* trigonal Sn3Cd2Hf5B6 (P3m1): DFT (r2SCAN) D_calc 10.13 g/cc, E_hull (compound itself excluded from the hull) 48 meV per atom, E_coh 5.71 eV/atom, DOS at EF 0.21 per eV per atom
* tetragonal yttrium palladium bismuthide (P4/nmm): r2SCAN+rVV10 D_calc 9.40 g/cc, E_hull (compound itself excluded from the hull) 134 meV per atom, E_coh 4.70 eV/atom, DOS at EF 0.15 per eV per atom
* tetragonal NbZrSb (I4/mmm): DFT (r2SCAN) D_calc 7.99 g/cc, E_hull (compound itself excluded from the hull) -10 meV per atom, E_coh 5.52 eV/atom, DOS at EF 0.58 per eV per atom
* tetragonal SnLaI (I4/mmm): r2SCAN+rVV10 D_calc 6.62 g/cc, E_hull (compound itself excluded from the hull) -23 meV per atom, E_coh 4.35 eV/atom, DOS at EF 0.12 per eV per atom
* rhombohedral NbLaN2 (R-3m): DFT (r2SCAN) D_calc 7.97 g/cc, E_coh 6.34 eV/atom, DOS at EF 0.449 per eV per atom
* Ra2ScInO5 (Ima2): DFT (r2SCAN) D_calc 7.39 g/cc, E_hull (compound itself excluded from the hull) 29 meV per atom, E_coh 5.38 eV/atom
* hexagonal CaCsP (P63/mmc): r2SCAN+rVV10 D_calc 3.03 g/cc, E_hull (compound itself excluded from the hull) 255 meV per atom, E_coh 2.93 eV/atom
* orthorhombic ordered Ba0.5Ca0.5H2 (Pmc21): rev-vdW-DF2 D_calc 3.41 g/cc, E_hull (compound itself excluded from the hull) 36 meV per atom